DFT results

With optB88-vdW, we obtain for an Ag<sub>Cu</sub> center in Ca<sub>2</sub>CuN<sub>2</sub> (calcium copper nitride) (I4/mmm, #139) (substitution level 1/9) a DOS near E<sub>F</sub> (about ±0.4 eV) of 0.613 states/eV per atom. Calculations on RuPd<sub>3</sub>Si<sub>3</sub>Ge (Pm, #6) with revTPSS yield a DOS near E<sub>F</sub> (about ±0.4 eV) of 0.292 states/eV per atom.